First-principles data

| Compound | Space group | System | Functional | Result |
|---|---|---|---|---|
| germanium disulfide | P4_2/nmc, tetragonal | Co atom occupying a Ge lattice site, 1 in 8 | MACE-MPA-0+D3(BJ) (machine-learned potential) | substitution energy E_sub 1.5 eV |
| Ta2WCN2 | P1, triclinic | S atom occupying a N lattice site (site 2 of 2), 1 in 12 | mBEEF | electronic density of states near the Fermi level (within about 0.4 eV) 0.203 states/eV per atom |
| MnCoGe | P6_3/mmc, hexagonal | Rh atom occupying a Co lattice site, 1 in 12 | DFT (LDA) | electronic density of states near the Fermi level (within about 0.4 eV) 0.859 states/eV per atom; degree of spin polarisation around EF -14.42 %; net μ_spin per cell 31.82 μB; largest atomic spin magnetic moment 2.330 μB |
| Cs3IrF6 | C2/m | (010) surface, 12.8 Å film | hybrid DFT (HSE06) | electron affinity (EA) 1.2 eV |